{"compound": "initially bare tetragonal SrTiO3(001), SrO-ended, after adsorbing 7.4 HF per nm²", "system": "removal of one surface atom as H2O(g), 1.21 nm² cell", "method": "HSE06//r2SCAN+rVV10", "remark": "not checked against measurements; a rebuilt layer, which a real surface needn't reach; an upper bound", "energy cost of removal at the easiest site found, with any ligands abstracted from the surface [eV]": 0.79}
{"compound": "splitting of CHC(O)O* into co-products CO₂* and CH* on the (111) face of platinum", "method": "RPBE//rev-vdW-DF2", "remark": "not checked against measurements", "reaction energy E_rxn, non-interacting separate adsorbates [eV]": -1.43}
{"compound": "non-crystalline HfSiO₄", "system": "reaction Si-O + H2S → Si-SH + H-O of one molecule with one Si-O bond, one 1.61 Å Si–O bond picked for a low transition state and a low product, attacked Si bonded to 4 O, leaving O bonded to 1 Si and 1 Hf at 137° to the bond", "method": "r2SCAN+rVV10", "remark": "this method missed its lab check on reaction energies; a learned potential made the glass; other bonds change too; the search is unsure in glasses with a metal; the attacked bond doesn't fully break", "free energy change of the reaction at 25 °C with every gaseous species at 1 bar [eV]": 0.43, "free energy change of the reaction at 400 °C with every gaseous species at 1 bar [eV]": 1.04, "free energy change of the reaction at 900 °C with every gaseous species at 1 bar [eV]": 1.80}
{"compound": "bare amorphous InGaZnO4", "system": "reaction Si2Cl6 → SiCl3* + SiCl3* (dissociative adsorption; SiCl3 = trichlorosilyl), 1.16 nm² cell", "method": "r2SCAN+rVV10", "remark": "this method missed its lab check on barriers; a barrierless path may exist; one patch of a glass that a learned potential made", "barrier height ΔE‡ referenced to the adsorbed reactant state [eV]": 0.12, "energy of the transition state with respect to the infinitely separated reactants [eV]": -1.03, "reverse barrier [eV]": 1.83, "effective activation barrier E_eff (maximum height of any state above any preceding state) [eV]": 0.12}